Calculated properties

| Compound | Symmetry | System | Theory | Result | observed |
|---|---|---|---|---|---|
| SrCoO6Cl | P312, no. 149 | - | PBEsol | lowest optical phonon at the zone centre (negative if imaginary) 125.4 cm⁻¹ | - |
| MgZn4Se3Te2 | R3m, no. 160 | - | PBEsol | lowest optical phonon at the zone centre (negative if imaginary) 27.19 cm⁻¹ | - |
| zinc-blende AlAs | F-43m | +0.75% biaxial strain in the (001) plane | PBEsol | lowest optical phonon at the zone centre (negative if imaginary) 349.4 cm⁻¹; mean lattice thermal conductivity at 300 K 72.35 W/(m K); lattice thermal conductivity across the c axis at 300 K 72.98 W/(m K); lattice thermal conductivity along the c axis at 300 K 71.08 W/(m K); mean lattice thermal conductivity at 300 K with a single isotope of each element 72.35 W/(m K) | unstrained AlAs (F-43m): thermal conductivity 84 W/(m K) (bulk, approximate value); unstrained AlAs (sphalerite, F-43m): thermal conductivity 84 W/(m K) (300 K) |
| V4Ni | C2/m, no. 12 | - | MACE-MPA-0 (machine-learned potential) | lowest optical phonon at the zone centre (negative if imaginary) 100.3 cm⁻¹ | - |
| Ti3S3Se2Te | R3, no. 146 | +2.4% strain applied along the [0001] axis | rVV10 | lowest optical phonon at the zone centre (negative if imaginary) 93.03 cm⁻¹ | - |
| La6Al2O | Fm-3m, no. 225 | +1.5% strain applied along the [110] axis | PBEsol | lowest optical phonon at the zone centre (negative if imaginary) 10.05 cm⁻¹ | - |
| MgZn2Hg2Te5 | Imm2, no. 44 | - | PBEsol | lowest optical phonon at the zone centre (negative if imaginary) 21.87 cm⁻¹ | - |
| YAg2Zn2 | I4/mmm, no. 139 | (110) in-plane biaxial strain of +1.2% | HSE06 | lowest optical phonon at the zone centre (negative if imaginary) 85.03 cm⁻¹ | - |
| Sc2TiRh3 | P4/mmm, no. 123 | - | PBEsol | lowest optical phonon at the zone centre (negative if imaginary) 88.98 cm⁻¹; resistivity from phonons at 300 K (in the basal plane) 29.48 μΩ cm; resistivity from phonons at 300 K (along c) 18.69 μΩ cm; electron-phonon coupling constant λ 0.514; electrons' mean free path at 300 K 5.685 nm | - |
| HgAsAlSeTe3 | P1, no. 1 | - | HSEsol | lowest optical phonon at the zone centre (negative if imaginary) 36.90 cm⁻¹ | - |
| AlPN2 | P-4m2, no. 115 | - | PBEsol | lowest optical phonon at the zone centre (negative if imaginary) -225.3 cm⁻¹ | - |
| AlGaTe3 | Cc, no. 9 | (100) in-plane biaxial strain of -2% | HSE06 | lowest optical phonon at the zone centre (negative if imaginary) 38.03 cm⁻¹ | - |
| TiSi3O8 | C2/m, no. 12 | - | PBEsol | lowest optical phonon at the zone centre (negative if imaginary) 123.8 cm⁻¹; mean lattice thermal conductivity at 300 K 20.02 W/(m K); mean lattice thermal conductivity at 300 K with a single isotope of each element 20.19 W/(m K) | - |
| ZnGa2SiP4 | I-42m, no. 121 | - | B3LYP+SOC | lowest optical phonon at the zone centre (negative if imaginary) 112.5 cm⁻¹ | - |
| chalcopyrite copper gallium disulfide | - | - | LDA | lowest optical phonon at the zone centre (negative if imaginary) 88.78 cm⁻¹ | - |
| spinel CdIn2O4 | Fd-3m | -0.5% uniaxial strain along [001] | PBE0 | lowest optical phonon at the zone centre (negative if imaginary) 88.89 cm⁻¹ | - |